The etch step *AuF + *F → AuF2(g) (the Au is an adatom, and takes F from the terrace) on Au(111) with 0.9×10¹⁴ cm⁻² F adsorbed on the terrace (1.16 nm² surface cell) was studied in r2SCAN+rVV10, where its atomic charge of the reacting F atom at the transition state from Bader analysis equals -0.65 e.
Within r2SCAN+rVV10, the reaction O-H* + InMe3 → O-InMe2* + CH4 (first ligand exchange) on hydroxylated cubic bixbyite In₂O₃(111) with 3.4 bridging OH groups per nm² (1.78 nm² surface cell) (remark: this method missed its lab check on barriers; the path ends above the lowest product, and the step's own rise may be far lower) is found to have an overall reaction barrier, maximum energy rise from any state to a subsequent state, including product desorption of 0.79 eV.
Within HSE06 on r2SCAN geometries, an O atom (bonded to 2 In and 2 Zn; 3.31 Å from the defect) at an O vacancy holding one H (charge +1; as H on metal; the missing O was bonded to 1 In and 2 Ga; nearest metals Ga at 1.6 Å, Ga at 2.8 Å, In at 2.8 Å, In at 2.9 Å and Zn at 3.2 Å) in non-crystalline In–Ga–Zn oxide with [In]:[Ga]:[Zn] = 1:2:1 (remark: such values missed their lab check; a learned potential made the glass) is found to have a ¹⁷O C_Q of -2.37 MHz.
Within PBE0-D3(BJ)//ωB97X-D3(BJ), the product complex of the gas-phase protolysis Rh(MeCp)(chd) + N2H4 → Rh(NH2NH)(chd) + MeCpH (singlet; MeCpH: 1-methylcyclopentadiene, chd: 1,3-cyclohexadiene) (remark: not checked against measurements) is found to have a ΔH(298 K) relative to separated reactants of 90.6 kJ mol⁻¹.
An O atom (bonded to 3 Pd of the surface) of adsorbed atomic O on bare (111)-oriented palladium surface (coverage = 0.95/nm2) was studied in RPBE ΔSCF on r2SCAN+rVV10 geometries (remark: not checked against measurements), where its XPS chemical shift of O 1s vs. O bonded to 2 H in H₂O(g) (adsorbate-free surface work function added) equals -5.23 eV.
Within CCSD(T)//ωB97X-D3(BJ), the gas-phase protolysis Sn(CH3)4 + HCOOH → Sn(HCOO)(CH3)3 + CH4 (remark: the same calculation in ωB97M-V missed its lab check on activation energies; its basis overbinds saddles with such heavy atoms, so the barrier is probably too low) is found to have a 298 K activation enthalpy for the singlet channel measured from the separated-reactant asymptote of 104.5 kJ mol⁻¹.
Within HSE06, a Ga dangling bond (backed by three N) with added NH2 near the interface of Al2SiO5 on GaN(0001) (0.8 Å deep in GaN, interface 1, Ga-face (0001) GaN/Al₂SiO₅) (remark: one site in one model; the site was built around H, so may be tight; a lower structure may be missing; the passivant also bonds to other atoms; not checked against measurements) is found to have a NH₂ dissociation energy to the free NH₂ radical, Fermi level at the valence-band edge of GaN of 1.35 eV.
A C atom (bonded to H and 2 C) of intact adsorbed Pt(MeCp)Me3 on clean Si(100)-p(2×2) surface with asymmetric dimers (coverage = 0.85/nm2) was studied in HSE06 ΔSCF on r2SCAN+rVV10 geometries (remark: its lab check passed, but had no case like this; partly dissociated, with a bond stretched by over 18%; at best metastable, as a reacted form is lower), where its C 1s binding energy (referenced to the vacuum level of the adsorbate-free surface, calibrated to one measured line) equals 289.02 eV.
Vacancy-mediated migration of Ge in V₂N (No. 162) (substituting for V, as a complex with a vacant V site) was studied in r²SCAN (remark: this method missed its lab check), where its diffusion activation energy at constant vacancy concentration equals 2.14 eV.
an atomic O overlayer on Ru(0001) (15.7 at./nm² of O) was studied in BEEF-vdW on rescaled rev-vdW-DF2 geometries (remark: the same calculation in rev-vdW-DF2 missed its lab check on pure metals), where its mean adsorption energy per O atom, O taken from gaseous H₂O minus H₂, negative if exothermic equals 0.26 eV.
Within r2SCAN with a full core hole, the mean spectrum of 8 random O atoms in amorphous gallium zinc oxide with an atomic Ga:Zn ratio of 2:1 (defect-free, melt-quenched sample 7, broadened by 1 eV, energy scale aligned to the experimental peak of ZnO) (remark: not checked against measurements; a learned potential made the glass) is found to have an O K-edge XAS cross section at the maximum of the sole peak of 1.06 Mb.
The Zn–Ti complex (Zn_Ga–Ti_Ga) in β-Ga₂O₃ (lowest-energy configuration for each charge state) was studied in HSE06 (remark: the supercell may bias an open shell's anisotropy; not checked against measurements), where its formation energy shift per percent of tensile biaxial (001) strain, q = +1, at EF = EV equals -119 meV/% and its slope of defect formation energy vs. tensile strain, uniaxial stress along [100], charge +1, Fermi level at the valence band edge equals -54 meV/%.
An isolated 0.44 nm thick (110) slab of Os₂Al₃ (No. 139) (number of atomic layers N = 2) was studied in PBEsol on rescaled r2SCAN geometries (remark: this method missed its lab check on elements' work functions), where its work function Φ equals 4.64 eV.
Within rev-vdW-DF2//r2SCAN+rVV10, the reaction Sc* + 3 F* + 2 CH3OH(g) → Sc vacancy + ScF(OCH3)2(g) + 2 HF(g) at a top Sc atom (originally bonded to 6 F) on ScF3(100) at its sixfold site (1.62 nm² cell) (remark: r2SCAN+rVV10 missed its lab check on which materials etch; includes a rearrangement of the surface; the vacancy's form may be peculiar to r2SCAN+rVV10) is found to have a total reaction energy per atom removed of 5.32 eV.
An In atom (bonded to 5 O; 3.56 Å from the defect) at an O vacancy (charge 0; the missing O was bonded to 4 Zn; nearest metals Zn at 1.6 Å, Zn at 1.9 Å, Zn at 1.9 Å, Zn at 3.0 Å and In at 3.6 Å) in amorphous In-Ga-Zn oxide (In:Ga:Zn = 1:1:4) was studied in r²SCAN (remark: such values missed their lab check, which had only other elements; a learned potential made the glass), where its ¹¹⁵In NMR quadrupolar coupling parameter C_Q equals 176 MHz and its quadrupolar asymmetry equals 0.62.
the gas-phase ion-pair formation e⁻ + CrO2(NMe2)2 → CrO2(NMe2)⁻ + NMe2⁺ (rearranged) + e⁻ was studied in ωB97M-V//ωB97X-D3(BJ) (remark: not checked against measurements; far from the other functionals; the double hybrid and the other functionals disagree), where its Eth (thermochemical, 0 K) equals 5.70 eV.